compound & symmetry & system & method & result \\
\hline
Bi$_{2}$BrNdO$_{4}$ & P4/mmm & at 600 K & r²SCAN & 50% thermal conductivity accumulation frequency at 100 nm grain size 62 cm^-1; 90% thermal conductivity accumulation frequency at 100 nm grain size 323 cm^-1 \\
HgMgTe$_{2}$ & I$\bar{4}$2d & electrons in the conduction band & r2SCAN + spin-orbit coupling & (S²σ/τ)_max at T = 300 K 1.3 ×10¹⁰ W/(m K² s); (S²σ/τ)_max at T = 600 K 3.7 ×10¹⁰ W/(m K² s); (S²σ/τ)_max at T = 900 K 11 ×10¹⁰ W/(m K² s) \\
LiH2PO3 & Pna21 & - & r²SCAN & maximum longitudinal piezoelectric coefficient e$_{33}$* 0.08 C/m2; largest longitudinal piezoelectric charge coefficient 4.4 pC/N; highest piezoelectric d constant for shear deformation 8.5 pC/N; hydrostatic charge coefficient d$_{h}$ (absolute value) 3.0 pC/N; highest longitudinal piezoelectric coefficient g 104 mV m/N; highest thickness coupling coefficient k_t² 0.3 % \\
In$_{3}$Pd$_{2}$ & P$\bar{3}$m1 & Pd(3d) photoemission peak, reference: palladium, in space group 225 & r²SCAN & binding energy relative to the Fermi level 336.65 eV; core-level shift 1.57 eV; initial-state core-level shift 0.82 eV; final-state contribution to the CLS 0.75 eV \\